Calculated properties

According to r2SCAN, RbLi2BiCl6 (R-3) has a volume per atom of 30 A^3/atom. According to r2SCAN, monoclinic Fe2SiGe (P21, no. 4) has a volume per atom of 12 A^3/atom.